Computed values

* AbA AbA WSSe bilayer, upper layer Se-W-S and lower layer S-W-Se (bottom to top), under +2% biaxial strain, stacking listed bottom to top, anions in uppercase: HSE06-D3(BJ) on r2SCAN+rVV10 geometries (remark: not checked against measurements; sensitive to the layer spacing, which this method didn't relax) energy relative to AbA BcB stacking 133.84 meV per unit cell